amorphous SiO2 with 4.1 OH per nm², reaction O-H* + HfCl4 → O-HfCl3* + HCl at a full inhibitor layer of tris(dimethylamino)(methyl)silane (bound by SiMe(NMe2)3 + H* → SiC5H15N2* + C2H7N; 1.4 per nm²), 1.45 nm² cell by HSE06-D3(BJ)//r2SCAN+rVV10 (remark: not checked against measurements; one patch of a glass that a learned potential made; the slab has a lower form) => energy of the transition state with respect to the separated reactants -0.15 eV, ΔE‡ (from the adsorbed state) 0.73 eV, ΔETS = ETS(with inhibitor) − ETS(without inhibitor), best site on each surface 0.58 eV, ΔEr for forming the adsorbed products from the non-interacting reactants -0.17 eV, reaction energy to the fully separated products, referenced to the separated reactants 0.07 eV